Simulation summary

LaGa2 (I4_1/amd, No. 141) by TPSS -> DOS within ~0.2 eV of E_F 0.726 states/eV per atom
La3YS6 (P3m1), -1.5% biaxial strain in the (11-20) plane by DFT-r2SCAN -> strain component in the direction normal to (11-20) 1.803 %
Ta3In (P4/mmm, No. 123) by PET-OMAD-S (machine-learned potential) (remark: without LO-TO splitting) -> highest optical phonon frequency at Γ 187 cm-1
ordered Rb0.5Cs0.5Au2P (I-4m2, No. 119) by DFT-PBEsol -> atomic volume 32 Å³ per atom